Simulation summary

r²SCAN+rVV10 predicts that one helium atom on suspended defect-free monolayer 1H-MoTe2 (at the saddle point for passage through the sheet) has a max. atomic displacement (sheet) of 0.23 Å, a sheet deformation energy of 0.67 eV, a total magnetization of 0.00 μ_B, a magnitude of the strongest oppositely oriented atomic moment, PAW-sphere integration of 0.57 μ_B and a maximum atomic magnetic moment, absolute value integrated over the PAW sphere of 0.57 μ_B.